Relaxed structures from a DFT study of a free-standing 3.99 nm thick (110) film of Nb (Im-3m); 17 atomic layers

They can include metastable forms, forms that only their symmetry keeps from distorting, and reference structures, such as a clean host or a free molecule. Many lattices were held, and may come from another functional.

A film (17 Nb atoms), relaxed in PBEsol:
17
Lattice="2.8751 0 0 -0.9584 2.7107 0 0 0 52.6" pbc="T T F"
Nb 0 0 8.031
Nb 0.958 1.355 10.225
Nb 0 0 12.534
Nb 0.958 1.355 14.812
Nb 0 0 17.102
Nb 0.958 1.355 19.405
Nb 0 0 21.697
Nb 0.958 1.355 24
Nb 0 0 26.3
Nb 0.958 1.355 28.6
Nb 0 0 30.903
Nb 0.958 1.355 33.195
Nb 0 0 35.498
Nb 0.958 1.355 37.788
Nb 0 0 40.066
Nb 0.958 1.355 42.375
Nb 0 0 44.569

A film (17 Nb atoms), relaxed in r2SCAN:
17
Lattice="2.8751 0 0 -0.9584 2.7107 0 0 0 52.6" pbc="T T F"
Nb 0 0 7.671
Nb 0.958 1.355 9.913
Nb 0 0 12.265
Nb 0.958 1.355 14.6
Nb 0 0 16.937
Nb 0.958 1.355 19.283
Nb 0 0 21.618
Nb 0.958 1.355 23.961
Nb 0 0 26.3
Nb 0.958 1.355 28.639
Nb 0 0 30.982
Nb 0.958 1.355 33.317
Nb 0 0 35.663
Nb 0.958 1.355 38
Nb 0 0 40.335
Nb 0.958 1.355 42.687
Nb 0 0 44.929
